Sn3AuSb (100) surface [P2_1/c, monoclinic], 9.6 Å thick film | PBEsol | average nearest-neighbour interatomic distance 2.849 angstrom | height difference between the highest and lowest nuclei in the film 7.193 angstrom | shortest interatomic distance d_min 2.791 angstrom
La5SiTe4 (100) surface [I4/m, tetragonal], 10.0 Å thick film | r2SCAN | average nearest-neighbour interatomic distance 3.065 angstrom | height difference between the highest and lowest nuclei in the film 9.494 angstrom | shortest interatomic distance d_min 2.971 angstrom